First-principles data

HSE06-D3(BJ)//r2SCAN+rVV10 run on F-terminated m-ZrO2(-111) (18.0 F nm⁻²), reaction Zr* + 4 F* + 4 CH3OH(g) → Zr vacancy + Zr(OCH3)4(g) + 4 HF(g) at a top Zr atom (originally bonded to 6 F; already out on the surface, 6.4 Å from its lattice site), surface: rebuilt, cell area: 1.33 nm² (remark: r2SCAN+rVV10 missed its lab check on which materials etch; the surface has many rebuilt forms, and lower ones may exist; the surface is metastable, as it has a lower form) finished: overall reaction energy per atom removed = 4.19 eV